DFT results

Within r2SCAN meta-GGA, tetragonal Mn4V4C (P4/mmm, no. 123) is found to have a B_0 of 121 GPa.